Calculated properties

According to r²SCAN, V_O close to the interface of SiO2 with unstrained Si0.25Ge0.75(001) (in the amorphous SiO2, 0.0 Å away from interface 1) (remark: one site in one model; one charge is only metastable; the same calculation in HSE06 missed its lab check) has an ε(0/-1) − E_VBM, Si0.25Ge0.75 of 3.03 eV, an ε(0/-2) − E_VBM, Si0.25Ge0.75 of 1.94 eV and an ε(-1/-2) − E_VBM, Si0.25Ge0.75 of 0.86 eV.